Simulation summary

Tantalum on the niobium site in NbMo7 in R-3m (1 out of 4) was studied in v2-sregTM, where its electronic DOS in a window of about ±0.4 eV centered on the Fermi energy equals 0.550 states/eV per atom.
Within r²SCAN, NiPtAg4Cu10 in Pm is found to have a calculated Eg of 0.00 eV.
Bismuth on the lead site (next to 1 Se and 5 Te) in ordered PbSe0.25Te0.75 in P-1 (1 out of 16) was studied in HSE, where its calculated widest band gap in the vicinity of the Fermi level equals 0.891 eV and its calculated electronic gap between occupied and empty levels equals 0.000 eV.
The (11-20) face of Rb2K2BeAs2 in R-3m (film 11.4 angstroms in thickness) was studied in r²SCAN, where its surface energy σ equals 0.31 J m-2.
Within GGA-PBEsol, the (10-10) face of Ni2CuIn2 in P-3m1 (film 10.7 angstroms in thickness) is found to have an electron work function of 4.36 eV.
Within GGA-PBEsol, the (010) face of ordered Sr0.5Ca0.5O2 in C2/m (film 9.5 angstroms in thickness) is found to have a calculated minimum vertical band gap of 2.099 eV.
Ga2Al2PSb2As in Pmm2 was studied in PET-OMat-S (machine-learned potential), where its Hill shear modulus equals 33.66 GPa, its E_VRH equals 84.11 GPa, its maximum zone-centre phonon frequency ω_max of the modelled cell equals 380.7 1/cm, its mixing energy relative to Ga2Al2PAs3 and Ga2Al2PSb3 in the Pmm2 structure equals 24.26 meV/atom, its νH equals 0.250 and its empirical-model Hv equals 5.082 GPa.
AuTe2Cl in P1 was studied in rVV10, where its a equals 4.070 angstrom, its lattice constant b equals 4.855 angstrom, its unit cell dimension c equals 6.571 angstrom, its density equals 6.883 g/cm³, its mean nearest-neighbour (NN) spacing equals 2.768 angstrom and its mean nearest-neighbor distance dNN(Cl) equals 2.861 angstrom.